crystal & symmetry & case & theory & remark & result \\
\hline
reaction of Si(SiH$_{3}$)$_{2}$F-SiH$_{3}$ with H$_{2}$O$_{2}$/NH$_{3}$ in water (Si-Si bond oxidation, silicon cluster model) & - & microsolvated by 3 additional waters, 1 M etchant with its components preassociated, oxidation via a stepwise route & ωB97M-V/SMD//B3LYP-D4 & this method missed its lab check & gas-phase electronic part of the Gibbs energy barrier at 25 °C -8.2 kJ/mol; continuum solvation part of the Gibbs energy barrier at 25 °C -23.6 kJ/mol; zero-point part of the Gibbs energy barrier at 25 °C 7.5 kJ/mol; thermal enthalpy part of the Gibbs energy barrier at 25 °C -0.5 kJ/mol; entropic (-TΔS) part of the Gibbs energy barrier at 25 °C 58.2 kJ/mol \\
gaseous SeCl(OSiMe3) & - & name: chloro(trimethylsiloxo)selenium & binary-encounter-Bethe (BEB) theory on G0W0 levels//ωB97X-D3(BJ) & not checked against measurements & electron-impact ionization rate coefficient (Maxwellian electrons, kT = 2 eV) 5.8e-16 m³/s; electron-impact ionization rate coefficient (Maxwellian electrons, kT = 3 eV) 4.6e-15 m³/s; electron-impact ionization rate coefficient (Maxwellian electrons, kT = 5 eV) 3e-14 m³/s; electron-impact ionization rate coefficient (Maxwellian electrons, kT = 10 eV) 1.6e-13 m³/s \\
bare (111) surface of Cu$_{2}$O & - & ordered monolayer of the carboxylic acid C8H8O2 (R-COOH → RCOO* + H*, R = benzyl, H* on a surface anion), surface density 4.84 molecules per nm², 3 in each cell & BEEF-vdW on rev-vdW-DF2 geometries & this kind of calculation missed its lab check; such changes were mostly too negative; a non-stoichiometric surface may be more stable; not every molecule is bonded to the surface; protons moved, so the layer isn't quite the equation's product; includes a rearrangement of the surface & change in work function on coating (the step in the vacuum level, with no band bending) -1.12 eV \\
In-Ga-O in the amorphous phase (In:Ga at. ratio 1:5) & - & O atom (bonded to 3 Ga at 1.87 to 2.27 Å), quenched sample no. 7, free of defects & r2SCAN meta-GGA & such values missed their lab check; a learned potential made the glass & quadrupole coupling C_Q of ¹⁷O 5.80 MHz; field-gradient asymmetry η 0.39 \\
HfSiO$_{4}$ (hafnium orthosilicate) & I4$_{1}$/amd, no. 141 & Fe replacing Hf, charge -2, spin 2, about D2d symmetry, nucleus: Si with 4 O at 1.60 to 1.64 Å, 2.99 Å from the atom with the most spin, mean of 2 alike & DD-PBE0 on HSE06 geometries & the isotropic part lacks core polarization & isotropic ²⁹Si hyperfine coupling a 0.30 MHz; axial ²⁹Si hyperfine coupling b (A∥ = a + 2b) -0.56 MHz \\
α-cristobalite SiO$_{2}$(101) at a hydroxyl coverage of 4.9 nm⁻² (one OH per silanol Si) & - & reaction Y-O-H* + Ti(OMe)4 → Y-O-Ti(OMe)3* + MeOH (next cycle's ligand exchange; following O-H* + YCp3 → O-Y(C5H5)2* + CpH and then O-Y(C5H5)2* + H2O → O-Y(C5H5)(OH)* + CpH and then O-Y(C5H5)(OH)* + H2O → O-Y(OH)2* + CpH; the grafted Y is bonded to three O and one OH of the surface), periodic cell with a 1.63 nm² cross section & rev-vdW-DF2//r2SCAN+rVV10 & not checked against measurements; a surface group had already gained or lost an atom, unlike in the equation; the reference surface relaxed to a lower form; the starting fragment isn't quite the equation's & adsorption energy before reaction (negative if bound) -2.11 eV; reaction energy (from the separated reactants to the separated products) -0.96 eV; reaction energy (from the separated reactants to the separated products, at the best site found) -1.05 eV; reaction energy (from the separated reactants to the adsorbed products, before desorption) -1.46 eV; desorption energy of the gaseous product 0.50 eV \\
amorphous multicomponent oxide with In, Ga and Zn cations in a mole ratio of 1:2:1 & - & O atom (bonded to 2 In, 1 Ga and 1 Zn; 3.71 Å from the defect) at an O vacancy holding one H (charge -1; as H on metal; the missing O was bonded to 1 In, 1 Ga and 1 Zn; nearest metals Zn at 1.7 Å, Ga at 1.9 Å, In at 2.6 Å, Ga at 3.0 Å and Ga at 3.4 Å) & HSE06 on r2SCAN geometries & such values missed their lab check; a learned potential made the glass; it may ionize in a larger cell; metals trap two of the electrons, and in HSE06 such forms are almost never as stable as charge +1 & quadrupole coupling C_Q of ¹⁷O 4.17 MHz \\
the reactant complex of the gas-phase ligand exchange TaF5 + Ga(CH3)3 → Ta(CH3)F4 + Ga(CH3)2F & - & singlet & PBE0-D3(BJ)//ωB97X-D3(BJ) & not checked against measurements & enthalpy at 298 K relative to the separated reactants -26.3 kJ/mol \\
gaseous Se(NEt2)(OH) & - & name: (diethylamido)(hydroxo)selenium & B2GP-PLYP-D3(BJ)//ωB97X-D3(BJ) & not checked against measurements & vertical ionization energy 8.42 eV; adiabatic electron affinity 0.31 eV; anion vertical detachment energy 1.87 eV \\
TaN & P-62m & Pt on N's site & r2SCAN meta-GGA & - & Bader charge of Pt -1.50 e; magnetic moment of Pt 0 μB; relaxation volume 16.8 Å³; shortest Pt-Ta distance 2.29 Å; shortest Pt-N distance 2.82 Å \\
zinc-blende ZnSe & F-43m & Au on Zn's site, net spin 1 μB at charge 0 and 0 μB at charge -1 & HISS & such values missed their lab check & emission width at 0 K (electron capture at charge 0) 0.16 eV; emission width at 0 K (hole capture at charge -1) 0.15 eV \\
aqueous cleavage of the Si-N bond of Si(SiH3)2(NH2)-NHSiH3 (a cluster model of silicon-rich nitride) by HF with H3O⁺ & - & 1 M pre-complexed etchant, +3 explicit H2O, associative route & PBE0-D3(BJ)/SMD//B3LYP-D4 & this method missed its lab check; probably overstates the barrier, as another protonated group would leave first; rough, as its top isn't a saddle; ωB97M-V's Si-N barriers are far below those from measured etch rates & Gibbs energy barrier at 25 °C (largest rise from the reactants or any minimum reached first) 23.4 kJ/mol; log10 of the Eyring rate per bond in s⁻¹ (25 °C, 1 mol/L of preassociated etchant) 8.7 \\
hydroxylated anatase TiO2(001), with 4.7 terminal OH per nm² & - & C atom (in C7H18NSi, which has no bond to the surface; bonded to 2 H and 2 C; one of 2 alike) of reacted trimethyl(pyrrolidino)silane (turned into C7H18NSi (with H from the slab, with no bond to the surface)), coverage 0.78 per nm² & PBEsol ΔSCF on r2SCAN+rVV10 geometries & its lab check passed, but had no case like this; the real surface's full reconstruction is left out; other products may be lower & core-level C 1s binding energy (from the vacuum level of the adsorbate-free surface, calibrated to one measured line) 290.92 eV \\
Hf$_{2}$Si$_{2}$O$_{5}$N$_{2}$ in non-crystalline form & - & one H2O molecule & r2SCAN on r2SCAN+rVV10 geometries & not checked against measurements; a learned potential made the glass; for the intact gas, which may also react with the glass; may be too low, as a cell with no path isn't counted; in some cells the gas reacts beyond the saddle, or a lower path may be missing & barrier to permeation (highest point of the easiest path through the glass, relative to the free gas, median over 4 cells) 2.05 eV; barrier to diffusion (highest point of the easiest path through the glass, relative to the lowest site, median over 4 cells) 2.91 eV \\
reaction Pt(CH3)2(CO)2* → Pt(CH3)2(CO)* + CO* on Si-terminated PtSi(011) (axes b < a < c) precovered with 17.7 Pt per nm² & - & simulation cell of 1.58 nm² in the surface plane & r2SCAN+rVV10//rev-vdW-DF2 & the same calculation in rev-vdW-DF2 missed its lab check on clean surfaces' barriers; an adsorbed state may be short-lived; it may split as it lands & activation barrier from the adsorbed reactant 0.08 eV \\
gaseous Hf(NMe2)3(O2CH)⁺ & - & doublet, cation of: tris(dimethylamido)(formato)hafnium & ωB97X-D3(BJ) & - & Hirshfeld charge on the Hf atom 0.76 e; least positive Hirshfeld charge on one dimethylamido ligand 0.01 e; most positive Hirshfeld charge on one dimethylamido ligand 0.37 e; Hirshfeld charge on the formato ligand -0.14 e; Hirshfeld spin population on the Hf atom -0.01; lowest Hirshfeld spin population on one dimethylamido ligand 0.04 \\